Task: estimate the r2SCAN+rVV10 result for a film of cubic SrPd$_2$(110) on cubic TiW(110) [bcc (110)].
Answer: work of separation 3.41 J/m², shortest distance across 2.38 Å and contact potential -0.78 eV

Q: What does HSE06 with r2SCAN's spin-orbit shift give for a bilayer with HfSeS on top of WTeSe?
A: The calculated lower sheet's gap is 1.493 eV and the calculated upper sheet's gap is 1.411 eV.